{"compound": "ordered Ga0.5Al0.5Sb", "space_group": "Cm, no. 8", "method": "WC", "DOS near E_F (about ±0.2 eV) [states/eV per atom]": 0.392}
{"compound": "ordered Sn0.625Si0.375", "space_group": "P-43m, no. 215", "method": "PET-OMAD-S (machine-learned potential)", "E_form [eV/atom]": 0.13}
{"compound": "Hf3Ge2", "space_group": "P4/mbm", "system": "V substituting for Hf (6-fold site), 1 in 18", "method": "r²SCAN", "unit cell dimension a [Å]": 7.100, "c-axis lattice parameter [Å]": 3.667, "mean distance between the dopant and its 6 nearest neighbours [Å]": 2.714, "volumetric strain based on volume per atom [%]": -1.381}
{"compound": "RuAs (ruthenium monoarsenide)", "space_group": "Pnma, no. 62", "system": "(0 0 1) facet, t_film = 12.7 Å", "method": "DFT-LDA", "remark": "doubtful: it includes the strain energy of another functional's geometry", "surface energy σ [J/m^2]": 1.89}
{"compound": "Sn3Mg5K2", "space_group": "I4/mmm, no. 139", "method": "vdW-DF2", "DOS near E_F (about ±0.4 eV) [states/eV per atom]": 0.311}
{"compound": "NiCoW2", "space_group": "Pmmm, no. 47", "system": "(1 1 0) facet, t_film = 8.6 Å", "method": "AM05", "DOS near E_F (about ±0.2 eV) [states/eV per atom]": 0.986}
{"compound": "ordered Sn0.25Ge0.75", "space_group": "P3m1, no. 156", "method": "r²SCAN", "DOS near E_F (about ±0.4 eV) [states/eV per atom]": 0.073, "maximum phonon frequency at Γ (simulation cell) [cm^-1]": 272.6}
{"compound": "TiPBr", "space_group": "P3m1", "system": "sheet, 3 layers", "method": "HSE", "remark": "doubtful", "electron affinity χ [eV]": 3.81}
{"compound": "m-hafnium dioxide", "system": "v(O)^{0} defect (4-fold site), calculated in a cell of 24 atoms", "method": "GGA-PBE", "calculated largest E_g near the Fermi energy [eV]": 2.139, "calculated HOMO-LUMO energy gap ΔE_HL [eV]": 1.393, "expt.": "undoped HfO2 (monoclinic, P21/c): band gap 5.8 eV"}
{"compound": "C49-titanium disilicide", "method": "GGA-PBEsol", "remark": "doubtful: it includes the strain energy of another functional's geometry", "E_form [eV/atom]": -0.67, "expt.": "TiSi2 (Fddd): formation enthalpy -42.9 kcal/mol, or -0.62 eV/atom (298 K)"}
{"compound": "VNbO5", "space_group": "Cc, no. 9", "system": "N(O) defect (site 3 of 5), with 3.33% nitrogen", "method": "r²SCAN", "remark": "doubtful", "calculated largest E_g near the Fermi energy [eV]": 1.323}
{"compound": "MnMgTe2", "space_group": "P-4m2, no. 115", "method": "GGA-PBE", "unit cell dimension a [Å]": 4.520, "c-axis lattice parameter [Å]": 6.393}
{"compound": "ordered In1.5Ga0.5O3", "space_group": "R3, no. 146", "system": "v(In)^{0} defect (site 2 of 3), relative to the pure elements, supercell of 40 atoms", "method": "PBE+D3", "remark": "doubtful: it includes the strain energy of another functional's geometry", "formation energy E_f [eV]": 8.41}
{"compound": "ordered Sn0.5Ge0.5S2", "system": "nanosheet", "method": "SCAN", "electron effective mass [m_e]": 0.42}
{"compound": "AlGaB2N4", "space_group": "Cm, no. 8", "method": "PET-OMat-S+D3(BJ) (machine-learned potential)", "θ_D from elastic constants [K]": 994.2}
{"compound": "WMoGe4", "space_group": "Cmme", "system": "(110) surface, 6.1 Å film", "method": "GGA-PBE", "remark": "doubtful: it includes the strain energy of another functional's geometry", "surface energy σ [J/m^2]": 1.62}
{"compound": "rh-indium sesquioxide", "system": "(0001) facet, t_film = 12.1 Å", "method": "DFT-LDA", "calculated band gap [eV]": 1.33, "expt.": "bulk In2O3 (corundum (α), R-3c): optical gap 3.7 eV"}
{"compound": "ordered WS1.5Se0.5", "space_group": "P3m1, no. 156", "method": "PBE+D3(BJ)", "unit cell dimension a [Å]": 3.184, "c-axis lattice parameter [Å]": 12.30, "D_calc [g/cm^3]": 8.348, "average nearest-neighbor distance [Å]": 2.430, "average distance d_avg from W to the 6 nearest atoms [Å]": 2.440}
{"compound": "AuCu3-type Pd3La", "system": "(1 1 1) facet, t_film = 4.8 Å", "method": "r²SCAN", "work function [eV]": 3.17}
{"compound": "AgInSSe", "space_group": "R3m", "system": "(11-20) surface, 7.7 Å film", "method": "GGA-PBEsol", "electron affinity χ [eV]": 4.44}
{"compound": "BiSbSe3", "space_group": "R3m, no. 160", "method": "PET-MAD-S 1.6+D3(BJ) (machine-learned potential)", "lowest q = 0 optical phonon frequency ν_opt (minus sign if imaginary) [cm^-1]": 45.62}
{"compound": "Ga3PAsSb", "space_group": "Imm2, no. 44", "method": "GGA-PBE", "K_0 [GPa]": 57}
{"compound": "PbBr2 (lead dibromide)", "space_group": "Cmce, no. 64", "system": "nanosheet, 2-layer stack", "method": "rev-vdW-DF2", "IP [eV]": 7.06}
{"compound": "ordered Hf0.4Zr0.6N", "space_group": "C2/m, no. 12", "method": "MACE-MPA-0 (machine-learned potential)", "lowest q = 0 optical phonon frequency ν_opt (minus sign if imaginary) [cm^-1]": 91.66}